Computed values

Compound  Case  Method  Remark  Result
adsorbate-free Si(100) with buckled Si-Si dimers in a p(2×2) arrangement  surface Si atom (bonded to 3 Si, and to Si of the adsorbate; 0.4 Å below the adsorbate-free surface's top heavy atom; one of 2 alike) beside intact adsorbed SiH2, surface coverage 0.85 nm⁻²  r2SCAN ΔSCF on r2SCAN+rVV10 geometries  its lab check passed, but had no case like this  Si 2p3/2 binding energy (referenced to the vacuum level of the adsorbate-free surface, calibrated to one measured line) 103.96 eV; Si 2p3/2 BE shift from the substrate signal -0.28 eV; initial-state contribution to the Si 2p3/2 core-level shift relative to the substrate peak -0.28 eV; final-state contribution to the Si 2p3/2 core-level shift relative to the substrate peak 0.00 eV
bare C54-TiSi2(001)  surface Si atom (bonded to 2 Si and 3 Ti, and to O of the adsorbate; 0.1 Å above the adsorbate-free surface's top heavy atom) beside adsorbed atomic O, coverage 0.64 per nm²  r2SCAN ΔSCF on r2SCAN+rVV10 geometries  its lab check passed, but had no case like this; the thin slab distorts; the surface is metastable, as it has a lower form  Si 2p3/2 core-level binding energy relative to E$_F$ (calibrated against one experimental peak) 99.76 eV; Si 2p3/2 BE shift from the substrate signal 0.79 eV; initial-state contribution to the Si 2p3/2 core-level shift relative to the substrate peak 0.69 eV; final-state contribution to the Si 2p3/2 core-level shift relative to the substrate peak 0.10 eV
H:Si$_{0.5}$Ge$_{0.5}$(100)-(2×1) with both atoms of every dimer singly H-terminated  surface Si atom (bonded to H and Ge, and to 2 O of the adsorbate; 0.9 Å above the adsorbate-free surface's top heavy atom) beside reacted RuO4 (split into O3Ru (on Ge and Si) and O (on Si)), surface coverage 0.82 nm⁻²  HSE06 ΔSCF on r2SCAN+rVV10 geometries  its lab check passed, but had no case like this; one random arrangement of the alloy; other products may be lower  Si 2p3/2 binding energy (referenced to the vacuum level of the adsorbate-free surface, calibrated to one measured line) 105.57 eV; Si 2p3/2 BE shift from the substrate signal 1.56 eV
hydroxylated α-Al2O3(0001), with 15.3 bridging OH per nm²  Si atom (in Cl5Si2; bonded to 3 Cl and Si) of the adsorbed product of the step O-H* + Si2Cl6 → O-Si(SiCl3)Cl2* + HCl (SiCl3 = trichlorosilyl), coverage 0.73 per nm²  PBEsol ΔSCF on r2SCAN+rVV10 geometries  its lab check passed, but had no case like this; the product may have lower forms  Si 2p3/2 binding energy (referenced to the vacuum level of the adsorbate-free surface, calibrated to one measured line) 105.87 eV